OH on NH2/H-terminated GaN(10-10), one NH2 per top Ga and one H per top N, coverage 1.01 per nm², reacted: its O on 1 Ga, H2N came loose from the slab, and in the surface 1 Ga-N bond opened by r2SCAN+rVV10 (remark: not checked against measurements; other products may be lower) => ΔE_ads, reactive, from the gas phase (exothermic < 0) -1.40 eV